Computed values

hexagonal NbN(10-10) on cubic AlP(110) by r2SCAN+rVV10 => shortest nearest-neighbour distance across the interface 1.79 Å, interfacial dipole energy 1.13 eV